First-principles data

According to PBEsol on r²SCAN+rVV10 geometries, a free-standing ZrO₂ slab (parent phase: polar orthorhombic Pca21, orientation: (001), cation layers: 6) (polarization axis c, 1×2 in-plane supercell with 2 OH⁻ bound to the positively poled face and 2 H⁺ to the negatively poled face, 1 Ce replacing Zr per 53 Å² in the latter's outermost cation layer) (remark: not checked against measurements; sensitive to the arrangement of H) has a change on doping in the vacuum-level step (polarization's positive face minus polarization's negative face) of -0.56 eV.
At the r²SCAN on r²SCAN+rVV10 geometries level, a free-standing HfO₂ slab (parent phase: polar orthorhombic Pca21, orientation: (001), cation layers: 6) (c as the polar axis, (1×2) cell, adsorbates: 2 OH⁻ (positive face) and 2 H⁺ (negative face), defects per 52 Å² cell: 2 Sc_Hf and 1 V_O, dopant site: outermost cation layer at the negative polar face) (remark: not checked against measurements; sensitive to the arrangement of H) shows a change on doping in the vacuum-level step (polarization's positive face minus polarization's negative face) of 0.05 eV.
According to r²SCAN+rVV10, a free-standing HfO₂ slab (parent phase: polar orthorhombic Pca21, orientation: (010), cation layers: 6) (polar axis c, 2×1 cell, bare, 2 Y for Hf and 1 O vacancy per 53 Å² cell, dopants in the middle layers) (remark: not checked against measurements; includes the doped film's leaving its phase; its sign can depend on which middle layer the dopants took) has a change on doping in the vacuum-level step (face with the higher vacuum level before doping minus face with the lower vacuum level before doping) of -0.38 eV.
At the r²SCAN+rVV10 level, a free-standing Hf₀.₅Zr₀.₅O₂ slab (parent phase: polar orthorhombic Pca21, orientation: (111), cation layers: 6) (polar axis c, Hf and Zr in alternate planes, 1×2 cell, with 2 × (OH⁻ added on the positive face and H⁺ added on the negative face), doped with 1 Si for Hf per 91 Å² cell, dopants in the middle layers) (remark: not checked against measurements; sensitive to the arrangement of H; its sign can depend on which middle layer the dopants took) shows a change on doping in the vacuum-level step (polarization's positive face minus polarization's negative face) of 0.00 eV.
According to r²SCAN on r²SCAN+rVV10 geometries, a freestanding (101)-oriented tetragonal ZrO₂ (P42/nmc) thin film with a thickness of 6 cation layers (indexed on a 3.6 × 3.6 × 5.2 Å cell, with 2 H2O taken up on each face, doped with 1 Sr for Zr and 1 O vacancy per 45 Å² cell, dopants in the second cation layer) (remark: not checked against measurements; includes a lasting rearrangement of the host; sensitive to the arrangement of H) has a change on doping in the vacuum-level step (face near the dopants minus far face) of -0.85 eV.
At the PBEsol on r²SCAN+rVV10 geometries level, a (0001) slab in vacuum with 7 cation layers cleaved from bulk wurtzite AlN (space group P6_3mc) (2×2 cell, 3 OH⁻ on the positive face and 3 H⁺ on the negative face, 1 Ga substituting Al per 33 Å² cell, dopants in the outermost cation layer of the positive face) (remark: not checked against measurements; sensitive to the arrangement of H) shows a change on doping in the vacuum-level step (polarization's positive face minus polarization's negative face) of 0.02 eV.
At the r²SCAN+rVV10 level, a free-standing ZrO₂ slab (parent phase: polar orthorhombic Pca21, orientation: (001), cation layers: 6) (polar axis c, 1×2 cell, with 2 × (OH⁻ added on the positive face and H⁺ added on the negative face), doped with 1 La for Zr and 1 interstitial H per 53 Å² cell, dopants in the middle layers) (remark: not checked against measurements; includes a rearrangement of a face; sensitive to the arrangement of H; its sign can depend on which middle layer the dopants took) shows a change on doping in the vacuum-level step (polarization's positive face minus polarization's negative face) of -1.05 eV.
According to LDA on r²SCAN+rVV10 geometries, a free-standing HfO₂ slab (parent phase: polar orthorhombic Pca21, orientation: (001), cation layers: 6) (polar axis c, 1×2 cell, with 2 × (OH⁻ added on the positive face and H⁺ added on the negative face), doped with 2 N for O and 1 O vacancy per 52 Å² cell, dopants in the outermost cation layer at the polarization's negative face) (remark: not checked against measurements; sensitive to the arrangement of H) has a change on doping in the vacuum-level step (polarization's positive face minus polarization's negative face) of -1.15 eV.
According to PBEsol on r²SCAN+rVV10 geometries, a free-standing ZrO₂ slab (parent phase: polar orthorhombic Pca21, orientation: (111), cation layers: 6) (polar axis along c, 1×2 cell of 92 Å² with 2 Al on Zr sites in the middle layers, 1 O vacancy, and 2 each of OH⁻ added on the positive face and H⁺ on the negative face) (remark: not checked against measurements; sensitive to the arrangement of H; its sign can depend on which middle layer the dopants took) has a change on doping in the vacuum-level step (polarization's positive face minus polarization's negative face) of 0.13 eV.
According to r²SCAN on r²SCAN+rVV10 geometries, a free-standing Hf₀.₅Zr₀.₅O₂ slab (parent phase: polar orthorhombic Pca21, orientation: (111), cation layers: 6) (polar axis c, Hf and Zr in alternate planes, with 1 × (OH⁻ added on the positive face and H⁺ added on the negative face), doped with 2 Y for Hf and 1 O vacancy per 45 Å² cell, dopants in the outermost cation layer at the polarization's negative face) (remark: not checked against measurements; includes a lasting rearrangement of the host; sensitive to the arrangement of H) has a change on doping in the vacuum-level step (polarization's positive face minus polarization's negative face) of 0.92 eV.
According to r²SCAN+rVV10, a free-standing ZrO₂ slab (parent phase: polar orthorhombic Pca21, orientation: (001), cation layers: 6) (polarization along c, 1×2 cell, OH⁻-capped positive face and H⁺-capped negative face with 2 of each per cell, 1 Hf replacing Zr per 53 Å² cell, dopants at the film center) (remark: not checked against measurements; sensitive to the arrangement of H; its sign can depend on which middle layer the dopants took) has a change on doping in the vacuum-level step (polarization's positive face minus polarization's negative face) of 0.01 eV.
According to LDA on r²SCAN+rVV10 geometries, a free-standing ZrO₂ slab (parent phase: polar orthorhombic Pca21, orientation: (001), cation layers: 6) (polar along c, 1×2 in-plane supercell, 2 ion pairs adsorbed (OH⁻ on the positive side, H⁺ on the negative side), 2 substitutional yttrium on zirconium sites and 1 oxygen vacancy per 53 Å² supercell, dopants in the cation plane nearest the positive polar surface) (remark: not checked against measurements; includes a lasting rearrangement of the host; sensitive to the arrangement of H) has a change on doping in the vacuum-level step (polarization's positive face minus polarization's negative face) of 0.14 eV.